Computed values

formula; method; lattice parameter a [angstrom]; c [angstrom]; calculated density [g cm⁻³]; average nearest-neighbour interatomic distance [angstrom]; minimum interatomic distance [angstrom]; measured
chalcopyrite zinc germanium phosphide; PBE; 5.501; 10.84; 4.049; 2.364; 2.358; a = 5.47, c = 10.73 Å (chalcopyrite), density = 4.17 g/cm³ (chalcopyrite)